Crystal & Space group & Theory & Calculated band gap E$_{g}$ [eV] \\
\hline
Na2HgGeTe4 & I-4 & HSE06 & 1.7 \\